First-principles data

Q: What does RPBE//r2SCAN+rVV10 give for the reaction 1/2 F2(g) → F(surface) on TiN (100) surface, bare before adsorption, with 5.6 × 10¹⁴ F atoms/cm² adsorbed (0.71 nm^2 surface supercell) (remark: not checked against measurements)?
A: The mean ΔE_rxn from zero up to this coverage is -4.00 eV and the interval-averaged reaction energy (coverage from 2.8/nm² to the current coverage) is -3.92 eV.

Task: estimate the r2SCAN+rVV10 result for the reaction HCl(g) → HCl(surface, split or whole) on surface obtained by adsorbing 6.2 HCl per nm² on the bare (111) face of bixbyite-structured Y2O3 (1.94 nm^2 surface supercell) (remark: not checked against measurements; a rebuilt layer, which a real surface needn't reach).
Answer: mean ΔE_rxn from zero up to this coverage -2.19 eV and interval-averaged reaction energy (coverage from 4.6/nm² to the current coverage) -0.93 eV

Q: What does rev-vdW-DF2//r2SCAN+rVV10 give for the reaction HBr(g) → Br(surface) + 1/2 H2(g) on clean Au(100) surface after uptake of 17.8 Br atoms/nm² (1.34 nm^2 surface supercell) (remark: r2SCAN+rVV10 missed its lab check; a rebuilt layer, which a real surface needn't reach)?
A: The mean ΔE_rxn from zero up to this coverage is -0.16 eV.

Task: estimate the r2SCAN+rVV10 result for the reaction 1/2 H2(g) → H(surface) on Si(110), with one H on each top Si atom, after adsorbing 3.2 H per nm² (1.25 nm² cell) (remark: this method missed its lab check on metals; a rebuilt layer, which a real surface needn't reach).
Answer: mean ΔE_rxn from zero up to this coverage 0.09 eV and interval-averaged reaction energy (coverage from 1.6/nm² to the current coverage) -0.03 eV

Task: estimate the (RPA+rSE)@PBEsol//r2SCAN+rVV10 result for the reaction HF(g) → HF(surface, split or whole) on rearranged bare monoclinic HfO2(001) after adsorption of 17.1 HF/nm² (1.05 nm^2 surface supercell) (remark: not checked against measurements; a rebuilt layer, which a real surface needn't reach; rSE may overbind here).
Answer: mean ΔE_rxn from zero up to this coverage -1.52 eV

Q: What does RPBE//r2SCAN+rVV10 give for the reaction HF(g) → F(surface) + 1/2 H2(g) on initially bare Ru(0001), after adsorbing 4.0 F per nm² (0.76 nm² cell) (remark: r2SCAN+rVV10 missed its lab check)?
A: The mean ΔE_rxn from zero up to this coverage is -0.04 eV.

Q: What does RPBE//r2SCAN+rVV10 give for the reaction OH(surface) + HCl(g) → Cl(surface) + H2O(g) on hydroxylated anatase TiO2(001) (4.7 terminal OH nm⁻²) after exchange of 1.6 OH nm⁻² for Cl (1.28 nm^2 surface supercell) (remark: not checked against measurements)?
A: The mean ΔE_rxn from zero up to this coverage is -0.09 eV and the interval-averaged reaction energy (coverage from 0.8/nm² to the current coverage) is -0.03 eV.

Task: estimate the r2SCAN+rVV10 result for the reaction 1/2 Cl2(g) → Cl(surface) on clean Mo(100) surface after uptake of 2.5 Cl atoms/nm² (0.79 nm^2 surface supercell) (remark: this method missed its lab check; r2SCAN+rVV10's magnetism here may be an artefact).
Answer: mean ΔE_rxn from zero up to this coverage -3.48 eV and interval-averaged reaction energy (coverage from 1.3/nm² to the current coverage) -3.51 eV